Computed values

Q: What does r²SCAN+rVV10 with HSE06 band edges give for interstitial H in TiGeTe6 in C2/m?
A: The zero-phonon transition energy for electron capture by the q = 0 defect is 0.30 eV, the relaxation energy E$_{rel}$ (electron capture, initial charge 0) is 0.18 eV, the ⟨ħω⟩ (e⁻ capture, initial q = 0) is 51 meV and the classical electron capture barrier for charge state 0 is 0.02 eV.

Q: What does DD-RSH-CAM give for the Li$_\text{Zn}$ defect in tetragonal O$_4$SnZn$_2$ in P4$_1$22 (Wyck. 4a, frac. coords. 0 0.22 0)?
A: The zero-phonon transition energy for electron capture by the q = 0 defect is 2.87 eV, the relaxation energy E$_{rel}$ (electron capture, initial charge 0) is 1.47 eV, the ⟨ħω⟩ (e⁻ capture, initial q = 0) is 50 meV, the Huang–Rhys factor S (lower bound, electron capture, q = 0) is 29.7, the classical electron capture barrier for charge state 0 is 0.33 eV and the E$_{em}$ (radiative e⁻ capture, initial charge 0) is 1.40 eV.